DFT results

PBE0-D3(BJ) gives the gas-phase reaction NBr → N + Br a reactant N-Br distance to the leaving group of 1.768 Å, a total Wiberg-Mayer bond order to the dissociating ligand of 1.50, a k$_{rel}$ (relaxed force constant) of the bond undergoing dissociation of 369 N/m, a net charge on the dissociating ligand in the undissociated reactant from Bader analysis of 0.28 e and a ΔE$_{elec}$ for dissociation into unrelaxed fragments of 247 kJ/mol.